Simulation summary

- HfZrO (No. 65): DFT-r2SCAN cell volume per atom 15.7 A^3/atom
- Ge6Sb3As (No. 6): r2SCAN+rVV10 net spin moment 0.00 μB/atom
- VWCl6 (No. 162): r2SCAN+U+rVV10 K_0 17 GPa
- Ba2SrC4N2 (No. 14): DFT-r2SCAN net spin moment 0.00 μB/atom